Calculated properties

chalcopyrite CuAlSe2 (I-42d), Bi substituting for Al, 1 in 8 | HSEsol | theoretical widest gap near the Fermi level: 1.812 eV | theoretical gap between filled and empty levels: 1.812 eV [experiment: undoped CuAlSe2 (chalcopyrite, I-42d): band gap = 2.67 eV (298 K)]
Tl2MnSnCl6 (R-3), (11-20) surface, 3.7 Å film | MACE-MPA-0 (machine-learned potential) (remark: not the ground state) | surface energy: 0.17 J/m²
TiNbSi4 (C2/m), (110) slab, 10.2 Å thick | DFT-PBEsol | surface energy: 1.93 J/m²
ordered In0.625Al0.375N (Pm), S_{N} (site 1 of 6), 1 in every 16 substituted | DFT-PBEsol | theoretical widest gap near the Fermi level: 0.730 eV | theoretical gap between filled and empty levels: 0.000 eV
Hf6In2N (P-3m1) | DFT-PBEsol | volume: 19.0 Å³ per atom
HfTiMoCo (F-43m) | DFT (LDA) (remark: doubtful: it includes the strain energy of another functional's geometry) | energy of formation: -0.25 eV per atom
CaNiAgGe (P4/nmm), (100) slab, 9.8 Å thick | DFT-PBEsol | surface energy: 0.83 J/m²
Zr12InAl3 (P4/mmm), neutral Al interstitial, 32-atom cell, from the pure elements | SOGGA (remark: doubtful: it includes the strain energy of another functional's geometry) | defect formation energy: 2.75 eV
YPd2Cu (Fmmm) | DFT (LDA) | density of states within about 0.4 eV of the Fermi level: 0.304 states/eV per atom
VTaO4 (I-4m2), Va_{Ta} (q = 0), 30-site supercell | WC | density of states within about 0.4 eV of the Fermi level: 0.303 states/eV per atom | spin polarisation near the Fermi level: 89.51 % | net spin moment of the cell: 4.995 μB | largest spin moment on one atom: 1.764 μB
Ca3Pd2 (P4/mbm), V_{Pd} (q = 0), 30-atom supercell, Ca-rich conditions | DFT-PBEsol | defect formation energy: -0.03 eV
Hf3TaRu4 (P4/mmm), Zr_{Hf} (site 2 of 2), 1 in every 12 substituted | DFT-PBEsol | density of states within about 0.4 eV of the Fermi level: 0.607 states/eV per atom
Sr3TiO5 (I4/mcm), Na substituting for Sr (10-fold site), 1 in 12 | DD-r2SCANH | theoretical widest gap near the Fermi level: 4.728 eV | theoretical gap between filled and empty levels: 0.000 eV | net spin moment of the cell: 1 μB | largest spin moment on one atom: 0.243 μB
HfMoSi (P31m), Ta substituting for Mo, 1 in 9 | DFT (r2SCAN) | substitution energy: 0.11 eV
YSc2Te4 (C2/m) | SevenNet-l3i5 (machine-learned potential) | volume: 31.1 Å³ per atom
Sc4Al2As5Se (P1) | AM05 (remark: doubtful: it includes the strain energy of another functional's geometry) | energy of formation: -0.98 eV per atom
Sc5CoGa4 (P4/mmm), (110) surface, 4.5 Å film | hybrid DFT (HSE06) | theoretical band gap: 0.00 eV
ordered Zr0.375Ti0.625N (F222), C_{N} (site 2 of 5), 1 in every 16 substituted | r2SCAN+rVV10 | density of states within about 0.4 eV of the Fermi level: 0.403 states/eV per atom
Sc4Sb3AsO12 (R3m) | DFT (r2SCAN) | mean electron mass: 0.70 electron masses
roterbärite (CuPdBiSe3), (001) slab, 13.3 Å thick | DFT (r2SCAN) | electron affinity: 4.57 eV
ordered Sn0.125Ge0.875 (C2/m), Ge_{Sn} (q = 0), 32-site supercell | DFT (r2SCAN) | density of states within about 0.4 eV of the Fermi level: 0.034 states/eV per atom
ordered Ba2SeI0.5Br0.5 (P2/m), Te_{Se} (site 2 of 2), 1 in every 8 substituted | PET-OMat-S (machine-learned potential) | substitution energy: 0.64 eV
layered LiRhO2 (R-3m), (11-20) surface, 6.1 Å film | hybrid DFT (HSE06) | electron affinity: 3.85 eV
ordered Mg0.2Cd0.2Zn0.6Te (Imm2), (100) slab, 8.8 Å thick | hybrid DFT (HSE06) | theoretical band gap: 2.57 eV
Ca5Zn2Al (Fmmm) | hybrid DFT (HSE06) | density of states within about 0.4 eV of the Fermi level: 0.601 states/eV per atom
CaLa3In8 (R3m) | DFT (r2SCAN) | density: 6.994 g/cm³ | mean distance to the nearest neighbour: 3.236 Å | lattice constant a: 6.135 Å | lattice constant c: 30.06 Å | mean distance from La to its 16 nearest neighbours: 3.638 Å
LaPt2Zn2 (I4/mmm), Au_{Zn}, 1 in every 10 substituted | hybrid DFT (HSE06) | density of states within about 0.4 eV of the Fermi level: 0.372 states/eV per atom
WMo2Si6 (Fmmm) | DFT-PBEsol | energy of formation: -0.55 eV per atom
Mo4Rh5Zn (P4/mmm), (110) slab, 5.8 Å thick | hybrid DFT (HSE06) | theoretical band gap: 0.00 eV
NbRhNi (Amm2), (100) slab, 5.8 Å thick | MS0 | theoretical band gap: 0.00 eV
Hg4Sr3ZnO8 (R-3m) | MACE-MPA-0+D3(BJ) (machine-learned potential) | volume: 18.7 Å³ per atom
ordered Mg0.5Cd0.5S (R3m), (11-20) slab, 8.1 Å thick | HISS | theoretical band gap: 3.76 eV